HfTi2Te2Se4 [C2/c] by MACE-MPA-0 (machine-learned potential) (remark: doubtful: it includes the strain energy of another functional's geometry) -> energy of mixing from HfTi2Se6 and HfTi2Te6 in the P-31c structure -10.28 meV/atom